{"formula": "tetragonal CrNi2Ir", "sg": "P42/mmc", "xc": "r2SCAN", "formation enthalpy [eV/atom]": -0.08}
{"formula": "Ti2AlN MAX phase(10-10)", "xc": "r2SCAN", "WF [eV]": 3.95}
{"formula": "orthorhombic thorium sesquiselenide (Th2Se3)", "sg": "Pnma", "xc": "r2SCAN", "calculated bandgap [eV]": 0.00}
{"formula": "tetragonal GeMoO4", "sg": "I41md", "xc": "r²SCAN+U", "net magnetic moment μ [Bohr magnetons per atom]": 0.33}
{"formula": "Mg6Sc7Ti5S24", "sg": "P-3m1", "xc": "r2SCAN", "formation enthalpy [eV/atom]": -1.86}
{"formula": "monoclinic AgNOF4", "sg": "P21/c", "xc": "HSE06", "V/N [Å³ per atom]": 15.2}
{"formula": "rhombohedral MnCo3Ge", "sg": "R3m", "xc": "r2SCAN", "maximum atomic magnetic moment μ_max [μB]": 3.34, "net magnetization [T]": 1.63, "abs(P(E_F)) [%]": 1, "energy of the lowest non-ferromagnetic order relative to the ferromagnetic state [meV per magnetic atom]": 121}
{"formula": "rhombohedral Zn10Be3Te13", "sg": "R3", "xc": "r²SCAN+rVV10", "net magnetic moment μ [Bohr magnetons per atom]": 0.00}
{"formula": "monoclinic SrMgIn2O5", "sg": "P21/m", "xc": "r2SCAN", "formation enthalpy [eV/atom]": -2.32}
{"formula": "monoclinic Bi2CoSnO6", "sg": "P21/c", "xc": "HSE06+D3", "calculated bandgap [eV]": 3.50}
{"formula": "rhombohedral NdYSc2O6", "sg": "R3", "xc": "r2SCAN", "V/N [Å³ per atom]": 13.1}
{"formula": "hexagonal K3SrF5", "sg": "P-6m2", "xc": "r2SCAN", "formation enthalpy [eV/atom]": -3.23}